DFT results

r2SCAN+rVV10 predicts that CuZn2(BC4N4)3(CN)4 (Cm) (no spin) has a crystal density of 1.86 g/cm³ and an atomisation energy per atom of 5.63 eV per atom.
As measured, Cu3Se2 (P-421m) has a density of 6.604 g/cm³ (umangite, tetragonal, 298 K, natural mineral). r²SCAN predicts that umangite (Cu3Se2) has a crystal density of 6.68 g/cm³, a decomposition energy (negative if stable) of -29 meV atom⁻¹, an atomisation energy per atom of 3.54 eV per atom and a DOS at the Fermi level of 0.77 per eV per atom.
r2SCAN+rVV10 predicts that Sc2Nb3Ge3 (Amm2) has a crystal density of 6.83 g/cm³, a decomposition energy (negative if stable) of 15 meV atom⁻¹, an atomisation energy per atom of 5.84 eV per atom and a DOS at the Fermi level of 0.44 per eV per atom.
PBE0 predicts that Ba7Cr(O2)8 (Cm) has a crystal density of 5.19 g/cm³ and a decomposition energy (negative if stable) of 263 meV atom⁻¹.
r2SCAN+rVV10 predicts that BaZnIn (Pnma) has a crystal density of 6.24 g/cm³, a decomposition energy (negative if stable) of 48 meV atom⁻¹, an atomisation energy per atom of 2.61 eV per atom and a DOS at the Fermi level of 0.74 per eV per atom.
r²SCAN predicts that Ni3Sn (Pmmn) has a crystal density of 9.72 g/cm³, a decomposition energy (negative if stable) of 13 meV atom⁻¹ and a DOS at the Fermi level of 0.57 per eV per atom.
r²SCAN predicts that ZrFe15Pt40 (P1) has a crystal density of 17.49 g/cm³, a decomposition energy (negative if stable) of 83 meV atom⁻¹, an atomisation energy per atom of 5.69 eV per atom and a DOS at the Fermi level of 0.65 per eV per atom.
r²SCAN gives GaV3N2 (P63/mmc) a crystal density of 6.35 g/cm³, a decomposition energy (negative if stable) of 47 meV atom⁻¹, an atomisation energy per atom of 5.39 eV per atom and a DOS at the Fermi level of 0.38 per eV per atom.
r²SCAN gives NaLi2In6 (Immm) a crystal density of 5.58 g/cm³, a decomposition energy (negative if stable) of 19 meV atom⁻¹, an atomisation energy per atom of 2.32 eV per atom and a DOS at the Fermi level of 0.25 per eV per atom.
r2SCAN+D3 gives AsTeSe4 (C2/m) a crystal density of 5.76 g/cm³, a decomposition energy (negative if stable) of 70 meV atom⁻¹ and a DOS at the Fermi level of 0.45 per eV per atom.
r2SCAN+rVV10 predicts that CaMnC (P4/nmm) has a crystal density of 3.65 g/cm³, a decomposition energy (negative if stable) of 44 meV atom⁻¹, an atomisation energy per atom of 4.58 eV per atom and a DOS at the Fermi level of 0.25 per eV per atom.
r2SCAN+rVV10 gives Hg2ZnTe3 (Imm2) a crystal density of 7.27 g/cm³, a decomposition energy (negative if stable) of 6 meV atom⁻¹ and an atomisation energy per atom of 2.06 eV per atom.
r²SCAN predicts that SrGa2Ge2O8 (C2/c) has a crystal density of 4.25 g/cm³, a decomposition energy (negative if stable) of 24 meV atom⁻¹ and an atomisation energy per atom of 5.10 eV per atom.
r²SCAN predicts that Ba2LaTaO6 (C2/m) has a crystal density of 7.08 g/cm³, a decomposition energy (negative if stable) of -31 meV atom⁻¹ and an atomisation energy per atom of 6.68 eV per atom.
r²SCAN gives Ca4OF6 (P42/nmc) a crystal density of 3.05 g/cm³, a decomposition energy (negative if stable) of 26 meV atom⁻¹ and an atomisation energy per atom of 5.53 eV per atom.
r2SCAN+rVV10 predicts that FeIn36Te18Se17 (P3m1) has a crystal density of 5.69 g/cm³, a decomposition energy (negative if stable) of 55 meV atom⁻¹, an atomisation energy per atom of 3.13 eV per atom and a DOS at the Fermi level of 0.00 per eV per atom.